Calculated properties

Formula	Case	Theory	Remark	⟨σ_ion v⟩ for Maxwellian electrons at kT_e = 2 eV [m³/s]	⟨σ_ion v⟩ for Maxwellian electrons at kT_e = 3 eV [m³/s]	⟨σ_ion v⟩ for Maxwellian electrons at kT_e = 5 eV [m³/s]	⟨σ_ion v⟩ for Maxwellian electrons at kT_e = 10 eV [m³/s]
gaseous Mo(PF3)5	name: pentakis(trifluorophosphine)molybdenum	binary-encounter-Bethe (BEB) theory on Hartree-Fock orbitals with an ωB97M-V threshold	not checked against measurements; Hartree-Fock's electronic state may differ from DFT's	6e-16	4e-15	2.4e-14	1.4e-13
gaseous In(NMe2)3	name: tris(dimethylamido)indium	binary-encounter-Bethe (BEB) theory on Hartree-Fock orbitals with an ωB97M-V threshold	not checked against measurements	1.3e-15	7.6e-15	4e-14	1.9e-13
gaseous ClF4	name: chlorine tetrafluoride	binary-encounter-Bethe (BEB) theory on Hartree-Fock orbitals with an ωB97M-V threshold	not checked against measurements	1.1e-17	1.8e-16	2.3e-15	2.2e-14
gaseous GeH3Cl	name: chlorogermane	binary-encounter-Bethe (BEB) theory on Hartree-Fock orbitals with an ωB97M-V threshold	not checked against measurements	1.6e-16	1.5e-15	1.1e-14	5.8e-14
gaseous Fe(CO)5	name: pentacarbonyliron	binary-encounter-Bethe (BEB) theory on Hartree-Fock orbitals with an ωB97M-V threshold	not checked against measurements; its ionization threshold is unsure; Hartree-Fock's electronic state may differ from DFT's	3.4e-16	2.1e-15	1.3e-14	7.5e-14
gaseous CF3CHF	name: 1,2,2,2-tetrafluoroethyl radical	binary-encounter-Bethe (BEB) theory on Hartree-Fock orbitals with an ωB97M-V threshold	not checked against measurements	4e-17	3.7e-16	3.2e-15	2.5e-14
gaseous NiH2	name: nickel dihydride	binary-encounter-Bethe (BEB) theory on Hartree-Fock orbitals with an ωB97M-V threshold	not checked against measurements; its ionization threshold is unsure; Hartree-Fock's electronic state may differ from DFT's; a ground state's spin is unsure	1.4e-16	1.1e-15	6.8e-15	3.2e-14
gaseous MoCp(NH2)	name: amido(cyclopentadienyl)molybdenum	binary-encounter-Bethe (BEB) theory on Hartree-Fock orbitals with an ωB97M-V threshold	not checked against measurements; Hartree-Fock's electronic state may differ from DFT's	1.5e-15	7.6e-15	3.6e-14	1.5e-13